[Boltzmann transport at a constant relaxation time (r2SCAN's bands fitted to HSE06's, with spin-orbit coupling)] orthorhombic GeSe, temperature: 900, bands: hse06, doping: 20: Seebeck coefficient with 10²⁰ holes per cm³ at 900 K from the bands alone = 300 μV/K, conductivity mass with 10²⁰ holes per cm³ at 900 K = 0.90 mₑ, complexity factor with 10²⁰ holes per cm³ at 900 K = 2.3, peak power factor with holes at 900 K for 10 fs = 49.8 μW/(cm K²), peak power factor with holes at 900 K for 10 fs along the best axis = 73.2 μW/(cm K²), ratio of the best axis's peak power factor with holes at 900 K to the worst axis's at that doping = 2.1